We ran r²SCAN with spin-orbit coupling on chalcopyrite LISe and found that its overall share of the valence edge's spins on one axis in r2SCAN is 50 %, its spin splitting at the conduction edge in r2SCAN is 0.000 meV, its linear coefficient of the conduction edge's spin splitting in r2SCAN is 0.02 eV Å, its share of Rashba's pattern in the conduction edge's spins in r2SCAN is 0.00 % and its valley splitting of the valence edge in r2SCAN is 0.000 meV.